Calculated properties

| Formula | Symmetry | Case | Functional | Remark | Result |
|---|---|---|---|---|---|
| VNiGe | P2$_1$/m, no. 11 | - | hybrid DFT (HSE06) | - | density of states N(E) averaged over approximately E$_F$ ± 0.2 eV 0.386 states/eV per atom |
| (0001) Ti$_4$Co$_3$ surface | P6$_3$/m, no. 176 | 4.2 Å film | DFT-PBEsol | - | density of states N(E) averaged over approximately E$_F$ ± 0.2 eV 1.014 states/eV per atom |
| GaSb | - | (100) film, about 14 Å thick | DFT (LDA) | - | density of states N(E) averaged over approximately E$_F$ ± 0.2 eV 0.442 states/eV per atom |
| (100) tetragonal Heusler FeRh$_2$Sn surface | - | 4.1 Å film | PBEsol+SOC | - | density of states N(E) averaged over approximately E$_F$ ± 0.2 eV 1.122 states/eV per atom; largest atomic spin magnetic moment 3.136 Bohr magnetons; maximum absolute local orbital moment 0.087 Bohr magnetons |
| (001) Pd$_3$Au$_8$ surface | C2/m, no. 12 | 9.9 Å film | DFT (r2SCAN) | - | density of states N(E) averaged over approximately E$_F$ ± 0.2 eV 0.301 states/eV per atom |
| (001) V$_3$CrMn surface | Cmcm, no. 63 | 6.1 Å film | r2SCAN+rVV10 | - | density of states N(E) averaged over approximately E$_F$ ± 0.2 eV 1.086 states/eV per atom |
| (11$\bar{2}$0) Cu$_3$Sn surface | P6$_3$/mmc, no. 194 | 13.7 Å film | DFT (LDA) | - | density of states N(E) averaged over approximately E$_F$ ± 0.2 eV 0.328 states/eV per atom |
| (110) Sc$_4$Te$_4$Se surface | C2/m, no. 12 | 7.5 Å film | hybrid DFT (HSE06) | - | density of states N(E) averaged over approximately E$_F$ ± 0.2 eV 0.493 states/eV per atom |
| (100) SrPtZn surface | P4/nmm, no. 129 | 4.3 Å film | r2SCAN+SOC | - | density of states N(E) averaged over approximately E$_F$ ± 0.2 eV 0.303 states/eV per atom |
| Zr4AuIn3 | P4/mmm | (110) surface, 4.4 Å film | hybrid DFT (HSE06) | - | density of states N(E) averaged over approximately E$_F$ ± 0.2 eV 1.288 states/eV per atom |
| BaVN3 | Cmcm | (100) surface, 6.4 Å film | MS0 | - | density of states N(E) averaged over approximately E$_F$ ± 0.2 eV 0.124 states/eV per atom; spin polarisation of the electronic states near the Fermi level 32.03 %; largest atomic spin magnetic moment 0.975 Bohr magnetons |
| (111) Ti$_3$In surface | Pm$\bar{3}$m, no. 221 | 9.5 Å film | DFT (r2SCAN) | - | density of states N(E) averaged over approximately E$_F$ ± 0.2 eV 1.399 states/eV per atom |
| (010) MnB$_4$ surface | Pnnm, no. 58 | 16.0 Å film | DFT-PBEsol | - | density of states N(E) averaged over approximately E$_F$ ± 0.2 eV 0.249 states/eV per atom; largest atomic spin magnetic moment 0.541 Bohr magnetons |
| Mg2Y3Sc | P4/mmm | (101) surface, 10.4 Å film | DFT (r2SCAN) | - | density of states N(E) averaged over approximately E$_F$ ± 0.2 eV 1.393 states/eV per atom |
| (001) Pd$_2$Al surface | Pnma, no. 62 | 11.7 Å film | hybrid DFT (HSE06) | - | density of states N(E) averaged over approximately E$_F$ ± 0.2 eV 0.333 states/eV per atom |
| (101) HfTi$_2$Al$_4$ surface | I4/mmm, no. 139 | 4.1 Å film | SOGGA | - | density of states N(E) averaged over approximately E$_F$ ± 0.2 eV 1.483 states/eV per atom |
| ScAu2Zn | Fm-3m | (110) surface, 9.2 Å film | HISS | doubtful | density of states N(E) averaged over approximately E$_F$ ± 0.2 eV 0.413 states/eV per atom |
| Ta$_2$Co$_3$Cu$_3$ | Cm, no. 8 | - | HISS | - | density of states N(E) averaged over approximately E$_F$ ± 0.2 eV 0.299 states/eV per atom |
| YSc2ZrSb2 | I4mm | - | r2SCAN+SOC | - | density of states N(E) averaged over approximately E$_F$ ± 0.2 eV 0.960 states/eV per atom |
| (010) Pt$_2$B surface | Pnnm, no. 58 | 13.9 Å film | DFT-PBEsol | doubtful | density of states N(E) averaged over approximately E$_F$ ± 0.2 eV 0.294 states/eV per atom |
| (100) Au$_2$Ag surface | Pnma, no. 62 | 8.7 Å film | DFT-PBEsol | doubtful | density of states N(E) averaged over approximately E$_F$ ± 0.2 eV 0.305 states/eV per atom |
| CaPt2Ga2 | P4/nmm | - | hybrid DFT (HSE06) | - | density of states N(E) averaged over approximately E$_F$ ± 0.2 eV 0.369 states/eV per atom |
| Pt4Pd3 | Immm | (010) surface, 3.9 Å film | DFT (r2SCAN) | - | density of states N(E) averaged over approximately E$_F$ ± 0.2 eV 1.717 states/eV per atom |
| BaMg2Ga6 | Immm | (100) surface, 8.6 Å film | DFT-PBEsol | doubtful | density of states N(E) averaged over approximately E$_F$ ± 0.2 eV 0.372 states/eV per atom |